Calculated properties

Crystal  Space group  System  Method  Self-trapping energy [eV]  Level position below the CBM [eV]  Lattice deformation energy [eV]  Activation energy for hopping [eV]
orthorhombic RbMoO6I  Pna21  small electron polaron  r2SCAN  0.61  1.34  0.73  0.06